We ran r2SCAN on Tl5LaTe4(100) (No. 12) (9.9 Å film) and found that its E_surf is 0.11 J/m².
We ran PBEsol on ordered W0.5Mo0.5(111) (No. 227) (14.5 Å film) and found that its E_surf is 3.73 J/m².
When CaLi4Sb2(11-20) (No. 166) (9.3 Å film) is calculated with HSE06, the E_surf is 0.58 J/m².
When Pd4HfSc3(11-20) (No. 166) (4.6 Å film) is calculated with SevenNet-0 (machine-learned potential), the E_surf is 1.11 J/m².